Q: What does DFT (r2SCAN) give for CuZn2Ta2O8 (C2/c)?
A: The sizes of spin moments (with spin-orbit coupling, Cu) is 0.71 μB and the net spin moment (with spin-orbit coupling) is 1.00 μB per formula unit.

Task: estimate the DFT (r2SCAN) result for VFe4Rh (Cmmm).
Answer: interband ε2 (3 eV) 25 and interband ε2 (5 eV) 6.7

Q: What does DFT (r2SCAN) give for BaPd3Si (Imma)?
A: The states at the Fermi level is 0.42 per eV per atom.

Q: What does DFT (r2SCAN) give for V5CrMn4 (P4/mmm)?
A: The permittivity at 633 nm (ε1) is 8.4 and the permittivity at 633 nm (ε2) is 18.

Task: estimate the DFT (r2SCAN) result for CeRuSi2 (P2_1/m).
Answer: density 6.69 g/cm³

Task: estimate the DFT (r2SCAN) result for SrAu4 (I4/mmm).
Answer: reflectance (450 nm) 53 %, reflectance (550 nm) 63 %, reflectance (633 nm) 52 % and reflectance (650 nm) 51 %

Q: What does DFT (r2SCAN) give for V5Ru2 (C2/m)?
A: The states at the Fermi level is 0.61 per eV per atom.

Task: estimate the DFT (r2SCAN) result for K2LiCuF6 (Fm-3m).
Answer: mean electron effective mass 7.90 electron masses

Q: What does r²SCAN+rVV10 give for monoclinic As2Se3 (P2_1/c)?
A: The electron mass within layers is 1.2 m_e, the electron density of states mass is 2.8 m_e, the effective density of conduction states at 300 K is 1.2e+20 per cm³, the distance to the next conduction band is 0.00 eV, the hole mass is 0.79 m_e and the hole mass within layers is 0.66 m_e.

Task: estimate the r²SCAN shifted to the HSE06 gap result for Fr2RuF6 (P-3m1).
Answer: calculated onset above band gap 0.05 eV, onset of direct absorption at 10 per μm 6.25 eV, direct absorption at 589 nm 0.00 per μm and efficiency of an ideal solar cell 0.5 μm thick by direct absorption 2.4 %

Q: What does DFT (r2SCAN) give for SrAgW2O8 (P-1)?
A: The elastic constant (C11) is 170 GPa, the elastic constant (C12) is 82.5 GPa, the elastic constant (C13) is 45.8 GPa, the elastic constant (C22) is 183 GPa, the elastic constant (C23) is 54.9 GPa and the elastic constant (C33) is 58.9 GPa.

Q: What does DFT (r2SCAN) give for ZrNbMo (I4mm)?
A: The states at the Fermi level is 1.18 per eV per atom.

Q: What does DFT (r2SCAN) give for Fe2GeP (P2_1/c)?
A: The mean Bader charge (Fe) is 0.28 e, the mean Bader charge (Ge) is -0.04 e and the mean Bader charge (P) is -0.52 e.

Task: estimate the r²SCAN+U result for GeV3O9 (Cc).
Answer: mean electron effective mass 1.70 electron masses

Task: estimate the DFT (r2SCAN) result for ScPd7As2 (I4/mmm).
Answer: colour CIELAB (L*) 80, colour CIELAB (a*) 3, colour CIELAB (b*) 2 and colour CIELAB (C*) 4

Task: estimate the DFT (r2SCAN) result for Pd7AuSe2 (I4/mmm).
Answer: nearest neighbours (Pd–Se) 2.52 Å, nearest neighbours (Pd–Au) 2.83 Å and nearest neighbours (Pd–Pd) 2.83 Å

Q: What does DFT (r2SCAN) give for Sr2CaAu4Zn3 (P-4m2)?
A: The absorption of a small sphere in water (400 to 700 nm) is 26 μm²/μm³ and the absorption of a small sphere in water (700 to 1350 nm) is 4.5 μm²/μm³.

Q: What does r²SCAN+rVV10 give for Sr2CaSe3 (P-3m1)?
A: The distance to the next valence band is 0.00 eV.

Task: estimate the r²SCAN+rVV10 result for RbCdPuS3 (P21/m).
Answer: mean electron effective mass 10.00 electron masses

Q: What does DFT (r2SCAN) give for LaMgSi3 (Cmcm)?
A: The interband ε2 (0.5 eV) is 83, the interband ε2 (0.75 eV) is 51, the interband ε2 (1 eV) is 37, the interband ε2 (1.25 eV) is 35, the interband ε2 (1.5 eV) is 27 and the interband ε2 (2 eV) is 15.

Q: What does r²SCAN + spin-orbit coupling give for AgPbBrCl2 (P2_1/m)?
A: The valence spin splitting is 0.00 meV, the valence spin splitting coefficient α is 0.00 eV Å, the conduction spin splitting is 0.00 meV and the conduction spin splitting coefficient α is 0.00 eV Å.

Task: estimate the DFT (r2SCAN) result for Ru2Sn3 (Pcca).
Answer: electrons per atom (filled shells, Ru 4d) 7.6, band centre from the Fermi level (filled shells, Ru 4d) -2.52 eV, electrons per atom (filled shells, Sn 5s) 1.4, band centre from the Fermi level (filled shells, Sn 5s) -7.86 eV, electrons per atom (filled shells, Sn 5p) 2.4 and band centre from the Fermi level (filled shells, Sn 5p) -3.86 eV

Q: What does DFT (r2SCAN) give for LaIr2GaSi (P4/nmm) (remark: metallic, and in good metals electrons carry most of the heat)?
A: The bulk over shear modulus is 3.22, the longitudinal sound speed is 4.50 km/s, the transverse sound speed is 2.11 km/s, the mean sound speed is 2.38 km/s, the Debye temperature is 269 K and the minimum lattice thermal conductivity is 0.70 W/(m K).

Task: estimate the DFT (r2SCAN) result for Sr2Au4In3Sn (P-4m2).
Answer: interband ε2 (0.5 eV) 73, interband ε2 (0.75 eV) 53, interband ε2 (1 eV) 34, interband ε2 (1.25 eV) 34, interband ε2 (1.5 eV) 28 and interband ε2 (2 eV) 13